DFT results

* the aqueous oxidation of the Ge-Si bond of Ge(SiH3)2(OH)-SiH3 (a cluster model of SiGe) by H2O2 with F⁻, 3 further explicit waters, etchant at 1 mol/L, its parts already together, multistep oxidation: ωB97M-V/SMD//B3LYP-D4 (remark: this method missed its lab check) electronic energy of the fourth intermediate relative to the separated reactants (with the bond broken and nothing in its place) -29.3 kJ/mol, electronic energy of the fifth transition state relative to the separated reactants (Ge-O forms, O-O breaks and 3 H transfers) 19.0 kJ/mol, electronic energy ΔE of the product complex referenced to the free reactants -487.5 kJ/mol
* aqueous cleavage of the Ti-N bond of Ti(OOH)(OH)2-NHTi(OH)3 (a cluster model of titanium nitride in peroxide) by HO2⁻ (keeping its O-O bond), microsolvated by 3 extra waters, 1 mol/L etchant, metal binds the entering ligand first: ωB97M-V/SMD//B3LYP-D4 (remark: this method missed its lab check; includes the metal's uptake of water; the metal may hold too few waters; forms with a further bridge, which can be much lower, were left out) electronic energy of the fourth intermediate relative to the separated reactants (with the bond whole and a new group other than water on the metal) -192.9 kJ/mol, electronic energy change from the isolated reactants to the fourth TS (cleavage of the titanium–nitrogen bond) -145.7 kJ/mol, electronic energy ΔE of the product complex referenced to the free reactants -243.3 kJ/mol